First-principles data

HSE06 ΔSCF on r2SCAN geometries gives a Zn atom (neighbours O at 1.94, 1.95, 2.08 and 2.08 Å; nearest metal Zn at 3.09 Å; 2.57 Å from the defect) at interstitial H (charge +1; as a hydroxyl; nearest metals Zn at 2.5 Å, Zn at 2.6 Å, Ga at 3.3 Å, Zn at 3.4 Å and In at 3.4 Å) in amorphous InGaZnO4 with a low mass density of 5.24 g cm⁻³ (remark: not checked against measurements; a learned potential made the glass; includes a lasting rearrangement of the glass; without the cell's charged background, about 0.2 eV higher per unit of positive charge) a Zn 2p binding energy relative to the average for zinc in the defect-free film of 0.18 eV.